Computed values

- F5HLiP (space group P4/n), gap: G0W0: the Bethe-Salpeter equation (on r2SCAN's bands) BSE binding energy of the lowest singlet exciton 2.954 eV, first bright exciton energy above S_1 0.000 meV, energy of the first non-dark singlet exciton relative to the lowest singlet 0.000 meV, total oscillator strength of the lowest bright exciton 2.60 per nm³, lowest bright exciton oscillator strength for optimally polarised light 7.8 per nm³, exciton singlet–triplet splitting 1170.9 meV
- NaAgBr2 (space group P4/mmm): r2SCAN+rVV10, averaged at 300 K average effective mass of holes 0.68 m₀
- Ga2Se5 (space group P21): r2SCAN+D4 volumetric mass density 4.57 g/cc
- Mn2ThSe4 (space group I422): r2SCAN meta-GGA V/N 24.1 A^3/atom
- chromium copper boride (CrCuB) (space group Cmcm): r2SCAN meta-GGA net spin moment 0.55 μB/atom
- ruthenium osmium silicide (Ru3OsSi4) (space group R3): r2SCAN meta-GGA net spin moment 0.00 μB/atom
- LiP3Rh6Si (space group P-6m2): linear response in PBEsol electron-phonon coupling strength 0.43
- BNbSi (space group Cmcm): r2SCAN meta-GGA net spin moment 0.00 μB/atom
- RbKCaAuBi (space group P4/nmm): r2SCAN meta-GGA E_form -0.61 eV per atom
- platinum uranium oxide (PtUO4) (space group C2/m): HSE06 hybrid DFT calculated E_g (direct) 2.13 eV
- thallium monotelluride (space group Fm-3m): r2SCAN+rVV10 net spin moment 0.00 μB/atom
- YRh2In intermetallic (space group Fm-3m): r2SCAN meta-GGA volumetric mass density 9.47 g/cc, energy relative to competing phases -44 meV atom⁻¹, E_coh per atom 5.16 eV per atom, total DOS at the Fermi energy 0.25 per eV per atom
- MgTi2Ir2Sn2 (space group I-42d): r2SCAN meta-GGA V/N 17.7 A^3/atom
- potassium lithium copper fluoride (K2LiCuF6) (space group Fm-3m): harmonic phonons (r2SCAN, with PBEsol's Born charges) lowest zone-centre optical mode frequency calculated with r2SCAN (negative if imaginary) 107 cm^-1, highest zone-centre mode frequency from r²SCAN, neglecting LO–TO splitting 509 cm^-1, lowest cell-doubling phonon frequency (r2SCAN, negative if imaginary) 79 cm^-1, max. imag. phonon freq. (r2SCAN, listed as negative, 0 if none) 0 cm^-1, max. phonon freq. (r2SCAN) 539 cm^-1, mean phonon wavenumber at the r²SCAN level 252 cm^-1
- LiPtIn2 intermetallic (space group Fm-3m): r2SCAN meta-GGA volumetric mass density 10.24 g/cc, energy relative to competing phases 21 meV atom⁻¹, E_coh per atom 3.61 eV per atom, total DOS at the Fermi energy 0.23 per eV per atom
- MgSeO4 (space group Cmmm): r2SCAN meta-GGA net spin moment 0.00 μB/atom
- yttrium technetium ruthenium silicide (Y2TcRuSi2) (space group Pmn21): r2SCAN meta-GGA V/N 18.1 A^3/atom
- GeRb2STe2 (space group C2/m): r2SCAN+rVV10 net spin moment 0.00 μB/atom
- Ti2TcPd intermetallic (space group Fm-3m): DFT (PBEsol) logarithmic average phonon frequency ω_log 19.4 meV, intrinsic London penetration depth 49 nm, clean-limit coherence length 1245 nm, λ × mean-squared phonon energy 191 meV²
- CSb2Ti2 (space group R-3m): r2SCAN+rVV10 E_form -0.63 eV per atom
- La3Al (space group Pm-3m): r2SCAN meta-GGA V/N 31.0 A^3/atom
- lutetium silver copper telluride (Lu2AgCuTe4) (space group Cm): r2SCAN, of the electrons alone, at long wavelengths double refraction 0.141, index of refraction 3.151
- Li2LaSn (space group Fm-3m): DFT (PBE) E_form -0.49 eV per atom
- Hg6Sb2OF12 (space group P1): r2SCAN with independent particles and HSE06's gap, at 589 nm birefringence at 589 nm (if below the direct band gap) 0.307, refractive index n at 589 nm (below the direct band gap) 1.94
- lithium molybdenum fluoride (Li3MoF6) (space group P-3c1): r2SCAN+U V/N 10.5 A^3/atom
- HNbSe2 (space group P63/mmc): optB86b-vdW V/N 17.0 A^3/atom
- yttrium gallium aluminum silicide (Y5GaAl2Si7) (space group P-6m2): anisotropic Eliashberg theory in r2SCAN Tc within anisotropic Migdal-Eliashberg theory at the r2SCAN level 5.9 K
- AlNaS4Si (space group I-4): r2SCAN, of the electrons alone, at long wavelengths index of refraction 1.985, double refraction 0.015
- K3SbS4 (space group I-43m): HSE06 with spin-orbit coupling difference between the direct and fundamental band gaps (HSE06+SOC) 0.08 eV, spin–orbit lowering of the HSE06 gap E_g 0.01 eV
- ordered Hf0.5Zr0.5B (space group R3m): r2SCAN meta-GGA net spin moment 0.00 μB/atom
- Ga2O7Sb2Tl2 (space group P-3m1): HSE06 hybrid DFT calculated bandgap 3.92 eV
- Cu3S2Se2V (space group Cmm2): r2SCAN meta-GGA E_form -0.65 eV per atom